{"compound": "K₂Cu₉S₇", "space_group": "Imm2, orthorhombic", "method": "r²SCAN", "formation energy from the elements [eV per atom]": -0.5}
{"compound": "YMgSi", "space_group": "I4/mmm, tetragonal", "system": "(112) facet", "method": "r²SCAN", "surface energy σ [J/m^2]": 1.1}
{"compound": "VReSi₄", "space_group": "P4/mmm, tetragonal", "method": "GGA-PBEsol", "formation energy from the elements [eV per atom]": -0.5}
{"compound": "NaHf₄P₅", "space_group": "R3̄m, rhombohedral", "method": "r²SCAN", "formation energy from the elements [eV per atom]": -1.2}
{"compound": "Na₂ThTe₃", "space_group": "C2/c, monoclinic", "method": "r²SCAN+rVV10", "atomic volume [Å^3/atom]": 33}
{"compound": "cubic perovskite PbMnO₃", "method": "r²SCAN+U", "atomic volume [Å^3/atom]": 11}
{"compound": "SnS, doped with 10^18.1 cm⁻³ Na, grown at 350 °C with anion share 1 and 10^−4 bar of hydrogen, annealed at 350 °C", "method": "HSE (33% exact exchange) defect energies in mass action", "remark": "hydrogen from H2 or its compound with the anion, whichever gives it the lower chemical potential", "log10 of the hole concentration in cm⁻³": 18.49, "log₁₀ solid solubility (cm⁻³)": 19.25, "supersaturation (μ − μ_sat) [eV]": -0.242}
{"compound": "Si: the Si(001) surface with 1 Ge, 1 O, 1 Si and 3 H added, structure 0a4031", "method": "PBEsol", "energy difference ΔE with respect to the starting configuration [eV]": -3.27}